Calculated properties

We ran r2SCAN on InAlO3 (space group P63/mmc) and found that its shear modulus is 99 GPa and its Young's modulus is 256 GPa.

When rubidium lead fluoride (space group R3c) is calculated with r2SCAN, the shear modulus is 6 GPa and the Young's modulus is 17 GPa.

We ran r2SCAN+rVV10 on Tc2YSi (space group Cmcm) and found that its shear modulus is 77 GPa and its Young's modulus is 191 GPa.

When MoNbO4 (space group P2_12_12_1) is calculated with r2SCAN+U, the shear modulus is 68 GPa and the Young's modulus is 182 GPa.

We ran r2SCAN+rVV10 on ordered Sb2Te0.5Se2.5 (space group P2_1/m) and found that its shear modulus is 12 GPa and its Young's modulus is 31 GPa.

We ran r2SCAN+U on Ni2Ge3O8 (space group R-3m) and found that its shear modulus is 82 GPa and its Young's modulus is 203 GPa.

When VCr2RaO6 (space group Cmc2_1) is calculated with r2SCAN+U, the shear modulus is 45 GPa and the Young's modulus is 119 GPa.

We ran r2SCAN+rVV10 on MgGe3Se6 (space group R3) and found that its shear modulus is 20 GPa and its Young's modulus is 49 GPa.

We ran r2SCAN on PdBaSi3 (space group I4mm) and found that its shear modulus is 47 GPa and its Young's modulus is 118 GPa.

When PtRh5Hf2B (space group I4mm) is calculated with r2SCAN, the shear modulus is 107 GPa and the Young's modulus is 282 GPa.

When lanthanum selenite (space group Cc) is calculated with r2SCAN, the shear modulus is 26 GPa and the Young's modulus is 68 GPa.

When VMnF4 (space group P2/m) is calculated with r2SCAN+U, the shear modulus is 22 GPa and the Young's modulus is 58 GPa.

We ran r2SCAN on Cu3Y3O8 (space group P2_1) and found that its shear modulus is 57 GPa and its Young's modulus is 149 GPa.

When BaWO4 (space group P21/c) is calculated with r2SCAN, the shear modulus is 33 GPa and the Young's modulus is 84 GPa.

We ran r2SCAN on Hf3NiO (space group Cmcm) and found that its shear modulus is 87 GPa and its Young's modulus is 226 GPa.

We ran r2SCAN on Te9S (space group P3_121) and found that its shear modulus is 10 GPa and its Young's modulus is 25 GPa.